tetragonal Zr₂TiNbO in P4/mmm, No. 123 | DFT-r2SCAN | C_abs/V of a small sphere in water (400–700 nm) 16 μm²/μm³ | C_abs/V of a small sphere in water (700–1350 nm) 4.6 μm²/μm³
Nb12In3Al in Pmmm | DFT-r2SCAN | C_abs/V of a small sphere in water (400–700 nm) 11 μm²/μm³ | C_abs/V of a small sphere in water (700–1350 nm) 4.6 μm²/μm³
Tl3Ag2PaSe6 in C2/m | r2SCAN+rVV10 | C_abs/V of a small sphere in water (400–700 nm) 12 μm²/μm³ | C_abs/V of a small sphere in water (700–1350 nm) 6.1 μm²/μm³
tetragonal La₂RhPd₃Ge₄ in P4̄m2, No. 115 | DFT-r2SCAN | C_abs/V of a small sphere in water (400–700 nm) 23 μm²/μm³ | C_abs/V of a small sphere in water (700–1350 nm) 6.4 μm²/μm³